bare HfO2(001) (monoclinic, rearranged, 8.5 O replaced per nm², 2 F added per O removed), removal of one surface atom as HfF4(g), 1.05 nm² surface cell by rev-vdW-DF2//r2SCAN+rVV10 (remark: not checked against measurements; a rebuilt layer, which a real surface needn't reach; an upper bound) -> lowest removal energy found among the sites, with any ligands supplied by the surface 2.74 eV
aluminum (111) surface, bare before adsorption, with 3.6 × 10¹⁴ O atoms/cm² adsorbed, removal of one surface atom as Al(g), 0.83 nm² surface cell by rev-vdW-DF2//r2SCAN+rVV10 (remark: not checked against measurements; an upper bound) -> lowest removal energy found among the sites, with any ligands supplied by the surface 4.30 eV